Si in place of Ge at the interface of GaAs on Ge(110), 1.46×10¹⁴ per cm²; r2SCAN meta-GGA; segregation energy (from the interior of Ge) -0.04 eV; shift of the band offsets (GaAs less Ge) -0.02 eV
TiN(001) film on In0.5Ga0.5As(001) substrate, P on the As site at the interface, sheet concentration of 1.44×10¹⁴ atoms/cm²; r2SCAN meta-GGA (remark: an idealized interface; this method failed its lab check on Si and Ge); segregation energy (from the interior of In0.5Ga0.5As) -0.10 eV
thallium substituted for germanium or silicon at the interface of Si0.5Ge0.5 grown on Si(001), sheet concentration of 1.69×10¹⁴ atoms/cm²; HSE06 hybrid DFT (remark: the alloy is an ordered stand-in); segregation energy (from the interior of Si) -0.29 eV; segregation energy (from the interior of Si0.5Ge0.5) 0.06 eV; partition energy (inside Si0.5Ge0.5 less inside Si) -0.35 eV
substitutional P on the Ge site at the PdGe(001)/Ge(111) interface, sheet concentration of 1.2×10¹⁴ atoms/cm²; r2SCAN meta-GGA (remark: the reference site may not be converged; an idealized interface; this method failed its lab check); segregation energy (from the interior of Ge) -1.20 eV; segregation energy (from the interior of PdGe) -0.73 eV; partition energy (inside PdGe less inside Ge) -0.47 eV
Ga- or In-site Zn at the In0.25Ga0.75N-on-GaN(0001) interface, sheet concentration of 2.85×10¹⁴ atoms/cm²; r2SCAN meta-GGA; segregation energy (from the interior of GaN) -0.09 eV; segregation energy (from the interior of In0.25Ga0.75N) 0.05 eV; partition energy (inside In0.25Ga0.75N less inside GaN) -0.14 eV; shift of the band offsets (In0.25Ga0.75N less GaN) 0.03 eV
Te in place of As at the interface of AlAs on GaAs(001), 1.56×10¹⁴ per cm²; HSE06 hybrid DFT; segregation energy (from the interior of GaAs) 0.02 eV; segregation energy (from the interior of AlAs) 0.03 eV; partition energy (inside AlAs less inside GaAs) -0.01 eV
SiO2/Si(110):Cu_i, graded interface, sheet concentration of 0.8×10¹⁴ atoms/cm²; r2SCAN meta-GGA (remark: another sort of site lies lower; a nearly equal site gives another shift; an idealized interface; this method failed its lab check); segregation energy (from the interior of Si) -0.06 eV
substitutional C on the Ge site at the PdGe(001)/Ge(111) interface, sheet concentration of 1.2×10¹⁴ atoms/cm²; r2SCAN meta-GGA (remark: another sort of site lies lower; an idealized interface; this method failed its lab check); segregation energy (from the interior of Ge) -0.56 eV; segregation energy (from the interior of PdGe) -2.03 eV; partition energy (inside PdGe less inside Ge) 1.46 eV